We ran DFT (PBEsol) on tetragonal Lu2Ba2O5 (#123) (ε_biax = +3% in the (001) plane) and found that its V/N is 17.4 Å3/atom. When Gd3AlO (P-4m2) is calculated with SevenNet-l3i5 (machine-learned potential), the V/N is 21.9 Å3/atom.